Computed values

crystal; space group; system; functional; result; lab value
WAl₁₂; Im3̄, #204; Sn substitutional on Al, 1 in 24; r2SCAN meta-GGA; "unit-cell parameter a 7.591 Å; mean dopant-site bond length (CN = 11) 2.907 Å; ΔV/V (per-atom volumes) 2.091 %"; -
LiTl₂SbCl₆; C2/m, #12; Ge substitutional on Sb, 1 in 4; RS-DDH; "theoretical largest Eg near the Fermi energy 2.157 eV; theoretical E_LUMO − E_HOMO 1.756 eV; net spin magnetic moment per cell 1 μ_B; largest local spin magnetic moment μ_spin 0.295 μ_B"; -
ordered WTe₀.₂₅S₁.₇₅; Pm, #6; -; HSE06+D3(BJ); cell volume per atom 18.1 Å³ per atom; -
rutile TiO₂; P4₂/mnm, #136; Zn substitutional on Ti, 1 in 8; EV93; "theoretical largest Eg near the Fermi energy 2.248 eV; theoretical E_LUMO − E_HOMO 0.000 eV"; undoped TiO2 (rutile, P42/mnm): band gap 3.02 eV
CoNi₂Ga₃; P4/mmm, #123; Mn substitutional on Co, 1 in 4; r2SCAN meta-GGA; "unit-cell parameter a 2.922 Å; unit-cell parameter c 8.486 Å; mean dopant-site bond length (CN = 8) 2.573 Å; ΔV/V (per-atom volumes) 2.444 %"; -
ordered GaAlSTe₀.₅Se₁.₅; P1, #1; -; PET-OMAD-S (machine-learned potential); E_f -0.67 eV per atom; -
Pt5AgZn4; P4/mmm; neutral Ag-on-Pt antisite (site 3 of 3), 40-atom cell; r2SCAN meta-GGA; "mean outward displacement of first-shell atoms from the defect site 0.022 Å; largest displacement magnitude among host-lattice atoms 0.064 Å"; -
BaAu₃Ge; -; (100) slab, about 12 Å thick (on the ordered crystal's own axes), with Ag for the outermost Au; r2SCAN meta-GGA; electron work function 3.56 eV; -
ordered SnSi₁.₅Ge₀.₅C₂(010) slab; Imm2, #44; 3.4 Å film; r2SCAN meta-GGA; γ_surf 0.78 J m⁻²; -
TaNb₂SiC₄; P3m1, #156; N substitutional on C (next to 3 Nb and 1 Si), 1 in 16; HSE06 hybrid DFT; density of electronic states g(E) within roughly 0.4 eV on either side of the Fermi level 0.322 states/eV per atom; -
MgY4Ga3; P4/mmm; neutral Mg vacancy, 32-atom cell; DFT (PBEsol); density of electronic states g(E) within roughly 0.4 eV on either side of the Fermi level 0.592 states/eV per atom; -
HfTaN₂; P3̄m1, #164; Ti substitutional on Hf, 1 in 9; r2SCAN meta-GGA; substitution energy E_sub -0.44 eV; -